DFT results

MgBe₄SSe₄ in R3m | PET-OMat-S (machine-learned potential) | K_0: 67 GPa
Be₂BO₃H in R-3c, (0001) biaxial strain, ε = -3% | HSE06+BSE | binding energy of the lowest Q = 0 exciton: 1.410 eV | E_opt (first bright exciton): 6.473 eV | n_BSE(589 nm): 1.666
RhAs in P63/mmc | rSCAN | electronic density of states near the Fermi level (within about 0.2 eV): 0.556 states/eV per atom | average band velocity magnitude at E_F: 6.183 10⁵ m/s
Y₃PtCd₂ in P-3m1 | AM05 | electronic density of states near the Fermi level (within about 0.2 eV): 0.629 states/eV per atom
AlB2-type NbB2 in P6/mmm | r2SCAN | mean atomic volume: 9 Å^3/atom
AgCu2SbSe4 in I-42m | HSE06 (remark: doubtful) | calculated minimum vertical band gap: 0.442 eV
V₂Ir in I4/mmm | r2SCAN | elastic-constant Debye temperature T_D: 398.9 K
Cs3SbO4 in Imm2 | r2SCAN | mean atomic volume: 26 Å^3/atom
cubic perovskite AgTaO₃ | PET-OMat-S (machine-learned potential) | K_0: 202 GPa
Hg3MgTe4 in R3m | r2SCAN | K_0: 39 GPa
IrNi₃Ge₂Si₂ in Pm, uniaxial [001] strain of -1.2% | r2SCAN | mean atomic volume: 13 Å^3/atom
Nb₈Mo₆FeNi in Fmmm, under 6 GPa | r2SCAN | longest Ni–neighbour distance in the first coordination sphere: 3.182 angstrom | change in cell volume: -2.561 %
C₁₄H₁₂F₁₂I₂N₂ in P-1, under 4 GPa | r2SCAN (remark: doubtful) | orientationally averaged effective hole mass (harmonic average): 3.441 m₀
Mg₂Hg₂ZnS₅ in R3m | LMBJ | calculated band-gap energy: 1.6 eV
C₁₀H₁₄N₄O₃ in P-1, under 2 GPa | rVV10 | longest H–neighbour distance in the first coordination sphere: 1.091 angstrom | change in cell volume: -9.596 %
Hf₂VSe₄Te₂ in P3m1, in the Mo₂VSe₄Te₂ lattice | r2SCAN+D3(BJ) | electronic density of states near the Fermi level (within about 0.2 eV): 0.241 states/eV per atom | spin polarisation near the Fermi level: -43.07 % | maximum local spin moment: 1.155 Bohr magnetons
Sr4PbSnS6 in C2/m | HSE06 | calculated minimum vertical band gap: 2.516 eV | optical transition energy (median): 5.325 eV
Pt₇Ag in Fm-3m | PET-OMat-S (machine-learned potential) | mean atomic volume: 16 Å^3/atom
MgCd₅SeTe₅ in P3m1, in the MgZn₅SeTe₅ lattice | LDA | calculated minimum vertical band gap: 1.088 eV
Y2Ni3ZnGe4 in P-4m2, at 8 GPa | r2SCAN | electronic density of states near the Fermi level (within about 0.2 eV): 0.319 states/eV per atom
In₂GaP₂As in Immm, under 10 GPa | PBEsol | calculated band-gap energy: 0.0 eV
Nb₆FeBi₂ in P-62m, (11-20) biaxial strain, ε = -3% | r2SCAN (remark: doubtful: the cells may differ in a second way, such as a distortion that only some of them made, so their differences needn't come from the stated change) | distance from niobium to the closest atom in its first coordination shell: 2.423 angstrom
Zr₃Ti₃C₂N₄ in Pmm2 | HSE06 (remark: doubtful: it includes the strain energy of another functional's geometry) | enthalpy of formation: -1.6 eV per atom
Ba2CaMnO6 in Fm-3m | r2SCAN | enthalpy of formation: -2.5 eV per atom